| Compound | Symmetry | Case | Theory | Result |
|---|---|---|---|---|
| monoclinic Sr$_2$Pd$_6$BSi | C2/m | neutral O interstitial defect (O$_{i}$), 30-atom supercell, elemental reference states | DFT-PBEsol | E$_{form}$ -2.1 eV |
| tetragonal HfTa$_5$Mo$_4$(101) surface | P4/mmm | slab thickness = 12.6 Å | DFT-PBEsol | electronic density of states near the Fermi level (within about 0.2 eV) 0.986 states/eV per atom |
| AgCuF6 | C2 | - | DFT (r2SCAN) | V/N 12 Å3/atom |
| tetragonal Cr$_8$N | P4$_2$/mnm | - | DFT (r2SCAN) | enthalpy of formation 0.2 eV/atom |